Computed values

Calculations on ordered Ga<sub>0.25</sub>Sc<sub>0.75</sub>N (space group R-3m) with DD-RSH-CAM yield a calculated smallest direct gap of 2.931 eV.
Calculations on AuCuTlRbI<sub>4</sub> (space group C2) (+1% [100] uniaxial strain) with DFT-HSE06 (remark: doubtful: the k-points may have missed a band edge, or a crossing of bands) yield a calculated smallest direct gap of 3.788 eV.
With DFT-HSE06, we obtain for PbCdSr<sub>2</sub>S<sub>4</sub> (space group P2/m) a calculated smallest direct gap of 2.957 eV.
Calculations on ordered Mg<sub>0.5</sub>Zn<sub>0.5</sub>ThN<sub>2</sub> (space group Pmm2) with DFT-HSE06 yield a calculated smallest direct gap of 1.518 eV.
Calculations on Ga<sub>3</sub>PO<sub>7</sub> (space group R3m) with DD-RSH-CAM yield a calculated smallest direct gap of 7.573 eV.
With DFT-HSE06, we obtain for SnCdTeO<sub>6</sub> (space group P312) a calculated smallest direct gap of 3.761 eV.
Calculations on InScKCsCl<sub>6</sub> (space group R3) with DFT-HSE06 yield a calculated smallest direct gap of 3.866 eV.
With DFT-HSE06, we obtain for Zn<sub>2</sub>K<sub>3</sub>F<sub>7</sub> (space group I4/mmm) (under biaxial strain of +2.4% in the (100) plane, other dimensions fixed) a calculated smallest direct gap of 7.679 eV.
Calculations on ε-Bi2O3 (space group Pccn) (-1.5% biaxial strain in the (100) plane) with optB86b-vdW yield a calculated smallest direct gap of 2.218 eV. Measurements on unstrained Bi2O3 (β, tetragonal, P-421c) find a band gap of 2.58 eV.
With AM05, we obtain for MgAg<sub>2</sub>GeS<sub>2</sub>Se<sub>2</sub> (space group Fmm2) a calculated smallest direct gap of 0.380 eV.
With SCAN, we obtain for ordered ZnSe<sub>0.5</sub>Te<sub>0.5</sub> (space group P3m1) (under an applied pressure of 0.5 GPa) a calculated smallest direct gap of 0.902 eV. When ZnSe0.5Te0.5 (alloy, F-43m) at ambient pressure is measured, the band gap is 2.3 eV.
Calculations on Li4OBr2 (space group I4/mmm) (+2.25% uniaxial strain along [110]) with DD-RSH-CAM yield a calculated smallest direct gap of 7.770 eV.
Calculations on ordered Ga<sub>0.4</sub>Al<sub>0.6</sub>P<sub>0.6</sub>As<sub>0.4</sub> (space group Imm2) (under an applied pressure of 3 GPa) with DFT-r2SCAN yield a calculated smallest direct gap of 1.841 eV.
Calculations on stannite InMn<sub>2</sub>CuSe<sub>4</sub> with DFT-HSE06 yield a calculated smallest direct gap of 1.903 eV and a largest spin moment on one atom of 4.511 μB.
With HSE06+D3(BJ), we obtain for Ga<sub>6</sub>Se<sub>5</sub>S (space group P3m1) (under an applied pressure of 3 GPa) a calculated smallest direct gap of 1.909 eV.
With DFT-r2SCAN, we obtain for AlGa<sub>2</sub>PAs<sub>2</sub> (space group P3m1) (under biaxial strain of +1.5% in the (0001) plane, other dimensions fixed) a calculated smallest direct gap of 1.342 eV.